Formula & System & Functional & Length of the new Si-N bond in the product [Å] \\
\hline
H-terminated Si(100)-(2×1) with one H per dimer atom & reaction Si-H* + Zr(NMe2)4 → Si-NMe2* + ZrH(NMe2)3 (ligand's swap with surface hydrogen), calculated in a cell of 1.18 square nanometers & r2SCAN+rVV10 & 1.73 \\
β-Si3N4(0001) with 6.0 NH2 and 6.0 NH per nm² & reaction N-SiH2(NEt2)* + N2H4 → N-SiH2(NHNH2)* + HNEt2 (co-reactant's ligand exchange; following N-H* + SiH2(NEt2)2 → N-SiH2(NEt2)* + HNEt2; the grafted Si is bonded to one NH of the surface), 1.50 nm² cell & r2SCAN+rVV10 & 1.73 \\